Computed values

| Crystal | Space group | Case | Method | Remark | Result |
|---|---|---|---|---|---|
| (101)-oriented alpha-cristobalite SiO2 with 4.9 Q3 Si-OH surface sites per nm² | - | band of the O-H stretch of OH bonded to Si (3 modes per cell) at the reacting site before the step O-H* + HfCl4 → O-HfCl3* + HCl, 1.6 nm² cell | r²SCAN+rVV10 | such values missed their lab check in r2SCAN+rVV10 | intensity-weighted band centre (harmonic) 3772 cm⁻¹; 0→1 transition wavenumber (Morse oscillator estimate) 3582 cm⁻¹; harmonic frequency with H replaced by D 2747 cm⁻¹ |
| monoclinic HfO2 | P21/c | interstitial Mn | HSE06 | a lower state may be missing; less sure for a partly filled d or f shell; the host's gap may be too narrow; this method missed its lab check | (3+/2+) CTL above the VBM 2.14 eV; (3+/2+) CTL below the CBM 3.55 eV; (2+/1+) CTL above the VBM 4.03 eV; (2+/1+) CTL below the CBM 1.65 eV |
| F_O in orthorhombic Hf0.5Zr0.5O2 between TiN(111) electrodes with 5.6 extra O per nm² | - | 3.8 Å from the electrode's outer plane at interface 1, in the orthorhombic Hf0.5Zr0.5O2, at a site bonded to 2 Hf + 1 Zr, 6.3×10¹³ per cm² | r2SCAN | one site in one model; not checked against measurements | defect formation energy at the electrode Fermi level, referenced to F2 and O2 molecules 1.13 eV |
| dissociation of VO2⁻ into VO⁻ and O in the gas phase | - | - | ωB97M-V//ωB97X-D3(BJ) | not checked against measurements | dissociation energy (T = 0 K) 6.15 eV |
| cubic yttria | - | substitutional Al impurity at the Y site next to an Y monovacancy, charge -3, C1 symmetry, local vibrational mode: the highest of 2 found about its light atoms, mainly a stretch of O-Al | r2SCAN | its lab check passed, but had no case like this | wave number within the harmonic approximation 748 cm⁻¹; harmonic frequency ω with an O atom 1.77 Å away from the defect's Al labeled as ¹⁸O instead of ¹⁶O 722 cm⁻¹ |
| amorphous Ga-Zn-O with Ga:Zn = 1:2 | - | O atom (bonded to 2 Ga and 1 Zn; 2.34 Å from the defect) at an O vacancy (charge +2; the missing O was bonded to 4 Zn; nearest metals Zn at 2.1 Å, Zn at 2.4 Å, Zn at 2.5 Å, Zn at 2.9 Å and Ga at 3.0 Å) | HSE06 on r²SCAN geometries | such values missed their lab check; a learned potential made the glass; includes a lasting rearrangement of the glass | oxygen-17 quadrupolar coupling C_Q 3.18 MHz |
| amorphous-phase Al2SiO5 | - | reaction Al-O + H2O → Al-OH + H-O of one molecule with one Al-O bond, at one 1.8 Å bond picked as typical, with the attacked Al bonded to 4 O, and the leaving O to 3 Al at angles of 123° and 127° to the bond | rev-vdW-DF2 on r²SCAN+rVV10 geometries | the same calculation in r2SCAN+rVV10 missed its lab check on reaction energies; a learned potential made the glass; other bonds change too; the search is unsure in glasses with a metal; the attacked bond doesn't fully break | E(product) − E(empty glass) − E(free molecule) 0.90 eV |
| aluminum (Al) | Fm-3m, No. 225 | in compression along [110], other stresses relaxed | r2SCAN | past the peak, where the crystal may have given way; past the first instability in r2SCAN | ε_trans (⊥ load, ⊥ [001]) at ε_axial = −25.5% 36.5 % |
| gas-phase MoO2I2 + SiCl2 → MoO2(SiCl2I)I insertion intermediate | - | singlet, with both the old and the new bonds | ωB97M-V//ωB97X-D3(BJ) | not checked against measurements | H − H(separated reactants) at 298 K -87.7 kJ/mol |
| clean (100) surface of TiN | - | reaction Sn(NMe2)4 → Sn(NMe2)3* + NMe2* (dissociative adsorption), 1.16 nm² cell | r²SCAN+rVV10 | not checked against measurements | ΔE_rxn from the separated reactants to the product -3.66 eV; reaction energy relative to the separated reactants, product at the best site found -4.84 eV |
| otherwise chlorine-covered germanium (001)-(2×1) surface | - | reaction SiCl2(g) → SiCl2* (addition to dangling bonds; the Si atom bridges the two sites) at the two atoms of one dimer (bare Ge and bare Ge), 2.56 nm² cell | HSE06-D3(BJ)//r²SCAN+rVV10 | not checked against measurements | ΔE_rxn from the separated reactants to the product -2.20 eV |
| amorphous In-Ga-O with In:Ga = 1:1 | - | O vacancy holding one H (charge 0; as H on metal; the missing O was bonded to 3 In; nearest metals In at 1.9 Å, In at 2.1 Å, Ga at 3.2 Å, In at 3.3 Å and In at 3.5 Å) | HSE06 | not checked against measurements; a learned potential made the glass; it may ionize in a larger cell | energy measured from the midpoint of the two neighbouring charge states' energies (never thermodynamically stable if positive) 0.49 eV |
| o-phase Hf0.5Zr0.5O2(100) on an amorphous SiO2 layer | - | O vacancy (charge +2; 3.3 Å into the amorphous SiO2 from the interface; nearest its centre are Si at 2.2 Å, O at 2.3 Å and O at 2.7 Å) in a stack | PBEsol on HSE06 geometries | atoms' shifts narrowly missed their lab check; one small model of the interface; the alloy is an ordered stand-in | defect-induced initial-state O 1s binding-energy shift for one atom 3.6 Å from the defect center (higher-valued of 2 site types at that distance) 1.03 eV; initial-state Si 2p binding energy shift due to the defect, for a single atom 3.6 Å from the defect centre 0.98 eV; initial-state Si 2p binding energy shift due to the defect, for a single atom 3.7 Å from the defect centre 0.76 eV; initial-state O 1s binding energy shift due to the defect, for a single atom 3.7 Å from the defect centre 1.16 eV; initial-state Si 2p binding energy shift due to the defect, for a single atom 3.8 Å from the defect centre 1.48 eV |
| O at an interstitial site in amorphous In-Ga-Zn oxide (In:Ga:Zn = 2:3:1 at. ratio) | - | at a site where it rests at charge 0 as a peroxide ion, with O bonded to Ga at 1.97 Å, In at 2.33 Å, In at 2.58 Å, and O bonded to In at 2.29 Å, In at 2.43 Å, Fermi level at the conduction band minimum, against ½O2 | HISS | a learned potential made the glass; not checked against measurements, and a related check on crystals missed; a single hole may be bound too weakly; one site in one model | defect formation energy, q = -1 -0.45 eV |
| isolated neutral Li–Mn diatomic system | - | lowest electronic state found, classical scattering by the repulsive part of the potential, by centre-of-mass energy | scalar-relativistic ωB97M-V | not checked against measurements | MTCS at 100 eV 1.49 Å²; MTCS at 300 eV 0.735 Å²; MTCS at 1000 eV 0.298 Å²; MTCS at 3000 eV 0.111 Å² |
| tetragonal (P42/nmc) HfO2 with Sn on 6.25% of the cation sites and uncompensated vacancies on 1.56% of the O sites | - | stress-free, one quasi-random Hf30Sn2O63 cell | r²SCAN+rVV10 | not checked against measurements; the tetragonal cell is distorted, and is tetragonal only on average | bulk modulus (Voigt–Reuss–Hill average) 205 GPa; modulus of rigidity (Hill average) 59 GPa |
| a single Co adatom on one layer of pseudomorphic Cu on Ru(0001) | - | - | transition-state theory on RPBE with r²SCAN+rVV10's prefactor | not checked against measurements; the added element's arrangement is assumed; only a scale, as the barrier is under 3 kT | rate constant k_hop(25 °C) per path, easiest direction 1.3e+11 s⁻¹; rate constant k_hop(100 °C) per path, easiest direction 2.3e+11 s⁻¹; rate constant k_hop(250 °C) per path, easiest direction 4.6e+11 s⁻¹; rate constant k_hop(400 °C) per path, easiest direction 6.7e+11 s⁻¹ |
| ZrO2:(Nb,N) in the polar Pca2₁ phase, 3.12% cation-site Nb and 1.56% anion-site N | - | stress-free, one quasi-random Zr31NbO63N cell, uniform polarization reversal with oxygen crossing the cation planes, through Pbcm | HSE06 on r²SCAN+rVV10 geometries | not checked against measurements | ferroelectric switching energy barrier 160.2 meV per formula unit |
| 2H-molybdenum diselenide | - | P interstitial | DD-RSH-CAM | - | shortest P–Se separation, defect charge 0 2.09 Å; shortest P–Se separation, defect charge -1 2.06 Å |
| NH2N(ads) on Cu(111) | - | - | rev-vdW-DF2 | - | net adsorbate charge (Bader partitioning of the electron density) -0.46 e; ΔWF on adsorption, 0.9 nm² per adsorbate -0.83 eV; upper end of the adsorbate's harmonic vibrational spectrum 3458 cm⁻¹ |
| Σ11 (441)/(-2-25)[1-10] asymmetric tilt grain boundary in bcc Mo | - | - | r²SCAN + Landauer transport | this method missed its lab check; may not be converged | specific resistance 1.03 fΩ m²; mean probability of electron backscattering into the (441) grain for incidence from that grain 54.4 %; mean probability of electron backscattering into the (-2-25) grain for incidence from that grain 55.8 %; Landauer conductance divided by cross-sectional area 0.5365 ×10¹⁵ S/m² |
| organosilicate glass (SiCOH) with one methyl group to each Si (modelled as Si22C22O33H66) | - | one Ne atom, at one cell's lowest site, centred 2.48 Å from the nearest atom of the undisturbed glass, closest contact Ne to H 2.69 Å | PBE0-D3(BJ) on r²SCAN+rVV10 geometries | not checked against measurements; the glass is a bond-switching model | solution energy E_sol (gas-phase reference, negative = bound) -0.06 eV |
| Si-terminated bare CoSi2(111) surface (outermost trilayer Si-Co-Si) | - | C atom (in C2F3O; bonded to 3 F and C) of reacted CF3COOH (split into OH (on Co and Si) and C2F3O (on Co and Si)), coverage 0.91 per nm² | r²SCAN ΔSCF on r²SCAN+rVV10 geometries | its lab check passed, but had no case like this; other products may be lower | Fermi-referenced C 1s XPS binding energy calibrated to a single measured peak 291.26 eV |
| Si(100) 2×1 with both atoms of every dimer bearing one Br | - | etch step (*Si)2(*SiBr)SiBr + H(g) → Si-H-Si, with the radical bridging the two atoms whose bond has parted (H• breaking the Si-Si back bond), 1.18 nm² cell | rev-vdW-DF2//r²SCAN+rVV10 | not checked against measurements | ΔE_ads before reaction (negative if bound) -0.08 eV; ΔE from the separated reactants to the product -0.95 eV |